Computed values

Calculations on one Ga atom on free-standing monolayer 1T-ZrS2 with one S vacancy in the upper face (where it lands from above) with r2SCAN+rVV10 (remark: the spin state depends on the k-mesh) yield a local magnetic moment on the Ga atom from Hirshfeld partitioning of 0.07 Bohr magnetons and a total magnetization of 1 Bohr magnetons.
Calculations on a single Ga adatom on suspended graphene containing a triple vacancy (TS for passing through the sheet) with r2SCAN+rVV10 (remark: the spin state depends on the k-mesh; the path didn't fully converge) yield a local magnetic moment on the Ga atom from Hirshfeld partitioning of 0.00 Bohr magnetons and a total magnetization of 0 Bohr magnetons.